Within CCSD(T)//ωB97X-D3(BJ), the gas-phase dissociative ionization e⁻ + AlMe2Et → AlMe2 + C2H5⁺ + 2 e⁻ (remark: not checked against measurements) is found to have a reaction threshold energy from thermochemistry at 0 K of 11.39 eV.
Within PBE0-D3(BJ)//ωB97X-D3(BJ), the gas-phase dissociative ionization e⁻ + PH2(NCO) → PH(NCO)⁺ + H + 2 e⁻ (remark: not checked against measurements) is found to have a reaction threshold energy from thermochemistry at 0 K of 11.77 eV.
Within B2GP-PLYP-D3(BJ)//ωB97X-D3(BJ), the gas-phase dissociative electron attachment e⁻ + NHtBu → NtBu⁻ + H (parent molecule: tert-butylaminyl radical) (remark: not checked against measurements) is found to have a reaction threshold energy from thermochemistry at 0 K of 3.33 eV.
the gas-phase dissociative electron attachment e⁻ + SiBr(OMe)3 → Si(OMe)3 + Br⁻ was studied in ωB97M-V//ωB97X-D3(BJ) (remark: not checked against measurements), where its reaction threshold energy from thermochemistry at 0 K equals 1.21 eV.